DFT results

low quartz (SiO2), substitutional Pb impurity at the Si site (Pb_Si), charge -1, spin 1/2, about C1 symmetry, nucleus: O with 1 Si at 1.57 Å and 1 Pb at 2.11 Å, 2.11 Å from the atom with the most spin; DFT-HSE06; net p spin on the atom (in its PAW sphere) 0.048 electrons
AlN, B-Si pair (B_Al–Si_Al), charge 0, spin 1/2, about C1 symmetry, nucleus: N with 1 B at 1.59 Å and 3 Al at 1.90 to 1.92 Å, 1.59 Å from the atom with the most spin; DFT-HSE06; net p spin on the atom (in its PAW sphere) 0.013 electrons